Simulation summary

IrPdSi2 (space group Pmc2_1, No. 26) by DFT (r2SCAN) → average Bader charge of Ir -1.38 e, average Bader charge of Pd -0.63 e, average Bader charge of Si 1.01 e
Sr2CuAtO6 (space group I4/m, No. 87) by r²SCAN+U → average Bader charge of Sr 1.65 e, average Bader charge of Cu 1.27 e, average Bader charge of At 2.93 e, average Bader charge of O -1.25 e
KNa2InCl4 (space group P2/m, No. 10) by r²SCAN+rVV10 → average Bader charge of K 0.85 e, average Bader charge of Na 0.88 e, average Bader charge of In 0.76 e, average Bader charge of Cl -0.84 e
Mg2C3 (space group C2/m, No. 12) by DFT (r2SCAN) → average Bader charge of Mg 1.70 e, average Bader charge of C -1.13 e
FeNiIr (space group Imm2, No. 44) by DFT (r2SCAN) → average Bader charge of Fe 0.64 e, average Bader charge of Ni 0.06 e, average Bader charge of Ir -0.70 e
Ti2MnRh (space group Fm-3m, No. 225) by DFT (r2SCAN) → average Bader charge of Ti 1.36 e, average Bader charge of Mn -0.75 e, average Bader charge of Rh -1.97 e
LaRhTe (space group P3m1, No. 156) by DFT (r2SCAN) → average Bader charge of La 1.59 e, average Bader charge of Rh -0.89 e, average Bader charge of Te -0.70 e
Na2ZnTiO4 (space group I-4, No. 82) by DFT (r2SCAN) → average Bader charge of Na 0.87 e, average Bader charge of Zn 1.30 e, average Bader charge of Ti 2.20 e, average Bader charge of O -1.31 e
BaLa2Ag2In2 (space group R-3m, No. 166) by DFT (r2SCAN) → average Bader charge of Ba 1.26 e, average Bader charge of La 1.12 e, average Bader charge of Ag -0.85 e, average Bader charge of In -0.90 e
C13H8ClF2NO (space group P-1) by r²SCAN+rVV10 → average Bader charge of C 0.23 e, average Bader charge of H 0.15 e, average Bader charge of O -1.25 e, average Bader charge of N -1.34 e, average Bader charge of Cl -0.23 e, average Bader charge of F -0.69 e
Na2Cu5Si4O14 (space group P-1, No. 2) by r²SCAN+U → average Bader charge of Na 0.88 e, average Bader charge of Cu 1.25 e, average Bader charge of Si 3.32 e, average Bader charge of O -1.52 e
Cs2Nd2US6 (space group C2/m, No. 12) by r²SCAN+rVV10 → average Bader charge of Cs 0.82 e, average Bader charge of Nd 1.96 e, average Bader charge of U 2.14 e, average Bader charge of S -1.28 e
V3Cr3Ga2 (space group R32) by DFT (r2SCAN) → average Bader charge of V 0.55 e, average Bader charge of Cr 0.09 e, average Bader charge of Ga -0.97 e
Al2SnOCl6 (space group P2_1/c, No. 14) by r²SCAN+rVV10 → average Bader charge of Al 2.50 e, average Bader charge of Sn 1.35 e, average Bader charge of O -1.73 e, average Bader charge of Cl -0.77 e
MnH2CPO6 (space group C2/m, No. 12) by r²SCAN+U → average Bader charge of Mn 1.62 e, average Bader charge of H 0.67 e, average Bader charge of C 1.76 e, average Bader charge of P 3.89 e, average Bader charge of O -1.44 e
Hf3PN6 (space group Cmc2_1, No. 36) by DFT (r2SCAN) → average Bader charge of Hf 2.51 e, average Bader charge of P 3.55 e, average Bader charge of N -1.85 e